Computed values

When antifluorite Li<sub>2</sub>Te (Fm-3m) (+2.4% axial strain in the [111] direction) is calculated with PBE+D3 (remark: doubtful), the m<sub>h</sub>* (harmonic average over directions) is 0.370 m_0, the strain energy is 3.661 meV per atom and the stress along the uniaxial loading direction (positive for tension) is 2.939 GPa.